DFT results

Calculations on an In vacancy near the interface between amorphous Al2O3 and bixbyite In2O3(001), Al2O3 on top (located in bixbyite-type In2O3 at a distance of 3.7 Å from interface 1) with HSE (remark: one site in one model; a metastable level; this method missed its lab check) yield a (0/-1) charge-transition level measured from the valence-band top of bixbyite In2O3 of 2.15 eV, a (-1/-2) charge-transition level measured from the valence-band top of bixbyite In2O3 of 1.57 eV and a (-2/-3) charge-transition level measured from the valence-band top of bixbyite In2O3 of 1.74 eV.